Computed values

According to r²SCAN, ZrMoZn4 (F-43m) (+0.5% biaxial strain in the (111) plane) has an average DOS within approximately ±0.2 eV of the Fermi level of 0.414 states/eV per atom, an E<sub>strained</sub> − E<sub>unstrained</sub> of 0.691 meV per atom and an average in-plane stress (tensile positive) of 1.433 GPa.

According to GGA-PBEsol, 6H-SiC (P63mc) (+0.5% biaxial strain in the (10-10) plane) has an E<sub>strained</sub> − E<sub>unstrained</sub> of 0.876 meV per atom and an average in-plane stress (tensile positive) of 2.694 GPa.